Calculated properties

| compound | space group | theory | result |
|---|---|---|---|
| K2MgPu3O12 | P-1 | r²SCAN | distance to the convex hull 69 meV atom⁻¹; cohesion energy 5.10 eV/atom; volumetric mass density 5.49 g/cc; formation energy with SOC -2.562 eV/atom |
| Ti-V-Co compound Ti₅VCo₆ | #71 | r²SCAN | plasma energy 3.47 eV; Fermi-surface rms average of vF 3.45 ×10⁵ m/s; ρλ 15.3 ×10⁻¹⁶ Ω m²; minimum unscreened plasma frequency 3.38 eV; plasma frequency along the direction where it is highest 3.53 eV; resistivity scaling figure of merit ρλ for the best axis 14.5 ×10⁻¹⁶ Ω m² |